DFT results

Within DFT (r2SCAN), Sb substituted at the Ir position in non-crystalline Ir$_{45}$Ta$_{55}$ (site-averaged) (remark: this method missed its lab check; a learned potential made the glass; only 2 sites gave a value; sites were chosen for an easy hop of the host's atom) is found to have a ΔQ relative to Ir self-diffusion (ΔE$_m$ − E$_b$, vacancy mechanism, E$_b$ > 0 for attraction) of -0.97 eV.
Re on Ir's site in amorphous Ir45Ta55 (mean over sites) was studied in DFT (r2SCAN) (remark: this method missed its lab check; a learned potential made the glass; only 2 sites gave a value; sites were chosen for an easy hop of the host's atom), where its ΔQ relative to Ir self-diffusion (ΔE$_m$ − E$_b$, vacancy mechanism, E$_b$ > 0 for attraction) equals 0.00 eV.